Calculated properties

r²SCAN+rVV10 predicts that C2H4AlCl4Cu (Pna2_1) has an energy above hull of 63 meV/atom, a cohesive energy of 3.93 eV/atom and a density of 2.21 g/cm³.